Computed values

Within VASP (PBEsol with hybrid band edges), aluminum-doped 4H-SiC with a doping concentration of 10^17.9 cm⁻³, grown at 1900 °C, an anion share of 1 and a hydrogen pressure of 10^−1 bar (remark: hydrogen from H2 or its compound with the anion, whichever gives it the lower chemical potential; in holes, at the solubility limit) is found to have a log10 doping limit (cm⁻³) of 17.52.